| compound | symmetry | method | shear modulus [GPa] | Young's modulus [GPa] |
|---|---|---|---|---|
| ReScCu4Cs2Te4Se4 | C2, No. 5 | r2SCAN | 11 | 27 |
| LiYSnWO6 | P21 | r2SCAN | 39 | 97 |
| Li4Ru6Ga2Al5 | I4/mmm | r2SCAN+rVV10 | 47 | 114 |
| IrHfAs | Pnma, No. 62 | r2SCAN | 83 | 219 |
| Bi3Pt4Sb5 | R3, No. 146 | r2SCAN | 54 | 138 |
| AlGaLa2N4 | I-4, No. 82 | r2SCAN | 57 | 149 |
| CoNbP | Pnma, No. 62 | r2SCAN | 131 | 333 |
| AlY2N3 | Pnma, No. 62 | r2SCAN | 92 | 225 |
| Co20B7 | I4, No. 79 | r2SCAN | 109 | 285 |
| Bi4Ga5Rh3O18 | P2 | r2SCAN | 49 | 127 |
| Bi4SeS2 | R-3m, No. 166 | r2SCAN+rVV10 | 18 | 46 |
| V2SnO7 | P2_1, No. 4 | r2SCAN | 25 | 63 |
| Fe5Si | P-3m1 | r2SCAN | 50 | 138 |
| Sr4LiSbS3 | P6_3/mmc, No. 194 | r2SCAN+rVV10 | 34 | 82 |
| CsSe4S5 | P-1, No. 2 | r2SCAN+rVV10 | 6 | 14 |
| Ti5B6 | Cmmm, No. 65 | r2SCAN | 218 | 495 |